compound  method  remark  result
gas-phase reaction In(OEt)3 + H2S → In(OEt)2(SH) + EtOH  transition-state theory on ωB97M-V//PBE0-D3(BJ)  not checked against measurements; the reactants first form a complex; the barrier from the reactants' complex may be much higher  log10 of the rate per molecule in s⁻¹ under 100 Pa of the co-reactant (200 °C) 6.2; log10 of the rate per molecule in s⁻¹ under 100 Pa of the co-reactant (300 °C) 5.4; log10 of the rate per molecule in s⁻¹ under 100 Pa of the co-reactant (400 °C) 4.9
the gas-phase reaction In(OEt)3 + NH3 → In(NH2)(OEt)2 + EtOH  transition-state theory on CCSD(T)//PBE0-D3(BJ)  not checked against measurements; the saddle lies below the separated products; the reactants first form a complex; the barrier from the reactants' complex may be much higher  log10 of the rate per molecule in s⁻¹ under 100 Pa of the co-reactant (200 °C) 5.8; log10 of the rate per molecule in s⁻¹ under 100 Pa of the co-reactant (300 °C) 5.1; log10 of the rate per molecule in s⁻¹ under 100 Pa of the co-reactant (400 °C) 4.7
the gas-phase reaction Si(nPr)Cl3 + NH3 → Si(nPr)Cl2(NH2) + HCl  transition-state theory on r2SCAN-D4//PBE0-D3(BJ)  not checked against measurements; the barrier from the reactants' complex may be much higher  log10 of the rate per molecule in s⁻¹ under 100 Pa of the co-reactant (200 °C) -3.5; log10 of the rate per molecule in s⁻¹ under 100 Pa of the co-reactant (300 °C) -2.5; log10 of the rate per molecule in s⁻¹ under 100 Pa of the co-reactant (400 °C) -1.8
the gas-phase reaction GeBr4 + HF → GeFBr3 + HBr  transition-state theory on CCSD(T)//PBE0-D3(BJ)  not checked against measurements; the barrier from the reactants' complex may be much higher  log10 of the rate per molecule in s⁻¹ under 100 Pa of the co-reactant (200 °C) -11.3; log10 of the rate per molecule in s⁻¹ under 100 Pa of the co-reactant (300 °C) -8.8; log10 of the rate per molecule in s⁻¹ under 100 Pa of the co-reactant (400 °C) -6.9
gas-phase reaction Ge2H6 + HF → GeH3F + GeH4  transition-state theory on ωB97M(2)//PBE0-D3(BJ)  not checked against measurements; the barrier from the reactants' complex may be much higher  log10 of the rate per molecule in s⁻¹ under 100 Pa of the co-reactant (200 °C) -16.6; log10 of the rate per molecule in s⁻¹ under 100 Pa of the co-reactant (300 °C) -13.0; log10 of the rate per molecule in s⁻¹ under 100 Pa of the co-reactant (400 °C) -10.4
gas-phase reaction Ge(NEt2)4 + H2O → Ge(NEt2)3(OH) + HNEt2  transition-state theory on PBE0-D3(BJ)  not checked against measurements; the barrier from the reactants' complex may be much higher  log10 of the rate per molecule in s⁻¹ under 100 Pa of the co-reactant (200 °C) -7.5; log10 of the rate per molecule in s⁻¹ under 100 Pa of the co-reactant (300 °C) -5.9; log10 of the rate per molecule in s⁻¹ under 100 Pa of the co-reactant (400 °C) -4.8
gas-phase reaction ZnI2 + HF → ZnFI + HI  transition-state theory on PBE0-D3(BJ)  not checked against measurements; the saddle lies below the separated products; the barrier from the reactants' complex may be much higher  log10 of the rate per molecule in s⁻¹ under 100 Pa of the co-reactant (200 °C) -2.6; log10 of the rate per molecule in s⁻¹ under 100 Pa of the co-reactant (300 °C) -1.4; log10 of the rate per molecule in s⁻¹ under 100 Pa of the co-reactant (400 °C) -0.5
gas-phase reaction BCl3 + H2S → BCl2(SH) + HCl  transition-state theory on r2SCAN-D4//PBE0-D3(BJ)  not checked against measurements; the barrier from the reactants' complex may be much higher  log10 of the rate per molecule in s⁻¹ under 100 Pa of the co-reactant (200 °C) -4.7; log10 of the rate per molecule in s⁻¹ under 100 Pa of the co-reactant (300 °C) -3.4; log10 of the rate per molecule in s⁻¹ under 100 Pa of the co-reactant (400 °C) -2.3
gas-phase reaction Zr(OMe)4 + H2S → Zr(OMe)3(SH) + MeOH  transition-state theory on r2SCAN-D4//PBE0-D3(BJ)  not checked against measurements; the saddle lies below the separated products; the barrier from the reactants' complex may be much higher  log10 of the rate per molecule in s⁻¹ under 100 Pa of the co-reactant (200 °C) 2.9; log10 of the rate per molecule in s⁻¹ under 100 Pa of the co-reactant (300 °C) 2.9; log10 of the rate per molecule in s⁻¹ under 100 Pa of the co-reactant (400 °C) 3.0
the gas-phase reaction BiI3 + H2O → BiI2(OH) + HI  transition-state theory on CCSD(T)//ωB97M-V  not checked against measurements; the saddle lies below the separated products; the barrier from the reactants' complex may be much higher  log10 of the rate per molecule in s⁻¹ under 100 Pa of the co-reactant (200 °C) -6.1; log10 of the rate per molecule in s⁻¹ under 100 Pa of the co-reactant (300 °C) -4.5; log10 of the rate per molecule in s⁻¹ under 100 Pa of the co-reactant (400 °C) -3.4
gas-phase reaction HfCp2Cl2 + H2O → HfCp2Cl(OH) + HCl  transition-state theory on CCSD(T)//PBE0-D3(BJ)  not checked against measurements; the saddle lies below the separated products; the barrier from the reactants' complex may be much higher  log10 of the rate per molecule in s⁻¹ under 100 Pa of the co-reactant (200 °C) -1.8; log10 of the rate per molecule in s⁻¹ under 100 Pa of the co-reactant (300 °C) -1.1; log10 of the rate per molecule in s⁻¹ under 100 Pa of the co-reactant (400 °C) -0.6
gas-phase reaction Hf(NEt2)4 + HF → HfF(NEt2)3 + HNEt2  transition-state theory on r2SCAN-D4//PBE0-D3(BJ)  not checked against measurements; the reactants first form a complex; the barrier from the reactants' complex may be much higher  log10 of the rate per molecule in s⁻¹ under 100 Pa of the co-reactant (300 °C) 6.4; log10 of the rate per molecule in s⁻¹ under 100 Pa of the co-reactant (400 °C) 5.8